Computed values

PET-OMat-S (machine-learned potential) run on antifluorite magnesium silicide, Mg-site Pt, 1 in 16 finished: substitution energy = -0.2 eV
HSE06+D3(BJ) run on WVS3Se (P3m1), neutral V vacancy (next to 3 S and 3 Se), 36-atom cell finished: largest spin moment on one atom = 1.118 μB